First-principles data

Formula  Space group  System  Method  Result
rhombohedral KBe2BO3Br2  R32, rhombohedral  -  SCAN  directionally averaged hole effective mass (harmonic mean) 1.562 m_0
CaSbO3  C2/m  on the lattice of SrSbO3  DFT (PBEsol)  directionally averaged hole effective mass (harmonic mean) 1.103 m_0; shear modulus (VRH average) 47.02 GPa; VRH Young's modulus 123.0 GPa; polycrystalline Poisson's ratio ν (Hill average) 0.308; v_L (polycrystal) 5.888 km/s